Computed values

We ran RPBE//rev-vdW-DF2 on CH$_3$CH$_2$O adsorbed on a (0001) ruthenium surface already carrying 1.9 ethylcyclopentadienyl ligands per square nanometer (A = 1.59 nm²) (remark: the same calculation in rev-vdW-DF2 missed its lab check on clean surfaces) and found that its E$_{form}$ (ref. CH$_4$(g), H$_2$O(g), H$_2$(g)) is 2.08 eV.